{"compound": "thallium gallium telluride (TlGaTe₂)", "system": "atomically thin sheet, +1.5% in-plane uniaxial strain perpendicular to the shortest lattice vector, other dimensions fixed", "method": "HSE06@PBE", "remark": "doubtful", "ionisation energy [eV]": 5.10}
{"compound": "platinum thallium bismuth bromide (Pt₄Tl₂Bi₃Br₃)", "system": "atomically thin sheet, using the Pt₄Tl₂Bi₃I₃ cell parameters", "method": "vdW-DF-cx", "remark": "doubtful", "ionisation energy [eV]": 5.09}
{"compound": "ordered W₀.₅Mo₀.₅O₃", "system": "atomically thin sheet, in-plane εxx = εyy = +0.8%", "method": "r²SCAN", "remark": "doubtful", "ionisation energy [eV]": 8.64}
{"compound": "Ge2SSe", "system": "sheet", "method": "PBE", "ionisation energy [eV]": 4.35}
{"compound": "Cr1 F1 O1", "system": "atomically thin sheet", "method": "HSE06", "ionisation energy [eV]": 8.41}
{"compound": "C1 S1 Si1 Sn1", "system": "atomically thin sheet", "method": "PBEsol", "remark": "doubtful", "ionisation energy [eV]": 4.35}
{"compound": "tungsten selenide (WSe₂)", "system": "atomically thin sheet", "method": "AM05", "ionisation energy [eV]": 5.16}
{"compound": "gold bromide (AuBr)", "system": "atomically thin sheet, uniaxial strain εyy = +3%, y in-plane and ⊥ shortest lattice vector", "method": "WC", "ionisation energy [eV]": 5.17}
{"compound": "LuNbN2Br2", "system": "sheet, on the lattice of ScNbN2Br2", "method": "PBE", "remark": "doubtful", "ionisation energy [eV]": 6.63}
{"compound": "BiSbI6", "system": "sheet, +2% uniaxial strain along a shortest lattice vector, other dimensions held", "method": "HSE06", "ionisation energy [eV]": 6.89}
{"compound": "ordered WSe₁.₅Te₀.₅", "system": "atomically thin sheet, uniaxial strain εyy = +1.5%, y in-plane and ⊥ shortest lattice vector", "method": "PBEsol", "remark": "doubtful", "ionisation energy [eV]": 5.25}
{"compound": "BiSbSe2Te", "system": "sheet, -1% biaxial strain in its plane", "method": "SCAN", "ionisation energy [eV]": 5.76}
{"compound": "Bi1 Ge1 Sb1 Se4", "system": "atomically thin sheet", "method": "rev-vdW-DF2", "ionisation energy [eV]": 5.83}
{"compound": "ordered In₀.₇₅Ga₀.₂₅Te", "system": "atomically thin sheet", "method": "PBE+D3(BJ)", "ionisation energy [eV]": 5.40}
{"compound": "Ge1 Sb2 Se2 Te2", "system": "atomically thin sheet, uniaxial strain εyy = +2%, y in-plane and ⊥ shortest lattice vector", "method": "r²SCAN", "remark": "doubtful", "ionisation energy [eV]": 4.55}
{"compound": "Ag1 Bi1 Cl1 P1", "system": "atomically thin sheet, in-plane εxx = εyy = +1%", "method": "rSCAN", "remark": "doubtful", "ionisation energy [eV]": 4.22}